Computed values

- a-SiO2 in the dried state (surface concentration of free OH: 1.4/nm²) with Si sites that are strained and exposed, reaction O-H* + RuO4 → O-RuO3(OH)*, cell footprint 1.45 nm²: rev-vdW-DF2//r²SCAN+rVV10 (remark: r2SCAN+rVV10 missed its lab check on barriers; one patch of a glass that a learned potential made; the slab has a lower form) barrier height measured from the adsorbed state 1.37 eV, energy of the transition state with respect to the separated reactants 0.73 eV
- otherwise Cl-saturated Si(001)(2×1), reaction B2H6(g) → BH3* + BH3(g) (dissociative adsorption) at the two atoms of one dimer (bare Si and bare Si), cell cross-section 2.36 nm² parallel to the surface: rev-vdW-DF2//r²SCAN+rVV10 (remark: r2SCAN+rVV10 missed its lab check on barriers; the saddle covers only part of the step) ΔE‡ (from the adsorbed state) 0.28 eV, E_TS − E(separated reactants) -0.18 eV, max(E_j − E_i) over all states i and later states j of the reaction path, including the desorbed state 0.45 eV